Simulation summary

rutile-type TiO$_{2}$, epitaxial (111) film, +2% in-plane biaxial strain, C2 symmetry / r2SCAN+rVV10 (remark: not checked against measurements; functionals give different space groups) / fractional contribution of oxygen to the valence band edge: 0.96 / Ti weight at the conduction band minimum (CBM): 0.96